Mn2Pd4GaSb in R-3m
functional: r²SCAN
unscreened plasma energy of free electrons: 5.00 eV
least unscreened plasma energy over polarisations: 4.26 eV
lowest plasmon: 13.16 eV
plasmonic quality −ε1/ε2 at 633 nm: 0.31
sunlight absorbed by an opaque piece: 39 %
daylight through a 10 nm film: 43 %

La2PtCu3Sn4 in P-4m2
functional: r²SCAN
colour CIELAB (L*): 78
colour CIELAB (a*): -1
colour CIELAB (b*): 7
colour CIELAB (C*): 7